DFT results

* monoclinic ZrTi₂S₂Se₄ (C2): HSE (remark: doubtful: it includes the strain energy of another functional's geometry) formation energy -1.41 eV atom⁻¹